Simulation summary

| crystal | symmetry | case | method | remark | result |
|---|---|---|---|---|---|
| rhombohedral ScSnO2 | #166 | - | DFT-HSE06 | - | density of states within about 0.4 eV of the Fermi level 0.110 states/eV per atom |
| Ti2Ni2Al | P4/mbm | - | DFT-r2SCAN | - | density of states within about 0.2 eV of the Fermi level 0.563 states/eV per atom |
| trigonal Rb2KAt3 | #164 | neutral vacancy on the K sublattice, 24-atom cell | DFT-r2SCAN | - | mean outward shift of the defect site's first shell of neighbours 0.078 Å; largest shift of a host atom 0.087 Å |
| NiTeO4 | P21/c | F substituting for O (next to 2 Ni and 1 Te), 1 in 24 | DFT-HSE06 | doubtful | theoretical widest gap near the Fermi level 0.799 eV |
| Ti5In2Sn | I4/mmm | - | DFT-r2SCAN | - | volume 18.4 Å³/atom |
| hexagonal Ta3AsP2(11-20) surface | #187 | 5.0 Å film | DFT-PBEsol | - | work function 4.50 eV |
| Ti2AlC MAX phase | P63/mmc | - | DFT-HSE06 | - | density of states within about 0.4 eV of the Fermi level 0.270 states/eV per atom |
| Cu4As | I4/m | (110) surface, 12.3 Å film | N12 | - | surface energy 1.44 J/m2 |